Computed values

With PBE0-D3(BJ)//ωB97X-D3(BJ), we obtain for the gas-phase dissociative ionization e⁻ + GaMe(CF3) → GaMe + CF3⁺ + 2 e⁻ (remark: not checked against measurements) a thermochemical threshold energy at 0 K of 10.48 eV. With PBE0-D3(BJ)//ωB97X-D3(BJ), we obtain for the gas-phase dissociative ionization e⁻ + Y(MeCp)2 → Y(MeCp)⁺ + MeCp + 2 e⁻ (remark: not checked against measurements) a thermochemical threshold energy at 0 K of 9.40 eV.